Simulation summary

Ra₄Mg₄SbP₃H₄ (space group P3m1, no. 156)
functional: DFT (r2SCAN)
energy relative to the composition-weighted average of RaMgPH and RaMgSbH in their P3m1 forms: 7.850 meV per atom